nitrogen on the oxygen site with added fluorine near the interface of a-SiO2 on a-InGaZnO4 (6.5 Å into the a-InGaZnO4 from interface 1) was studied in TASK (remark: one site in one model; a metastable level in HSE06; includes a wider rearrangement of the stack; its depth differs with its charge; the same calculation in HSE06 missed its lab check), where its trap energy E_T − E_V for the 0/-1 transition, with respect to the a-InGaZnO4 valence band equals 1.13 eV.